{"formula": "InAlSb2", "sg": "P-4m2", "case": "neutral Al vacancy defect, simulation box of 32 atoms", "xc": "r²SCAN", "average displacement of first-nearest-neighbor atoms away from the defect site [angstrom]": -0.254, "maximum atomic displacement in the host lattice [angstrom]": 0.289}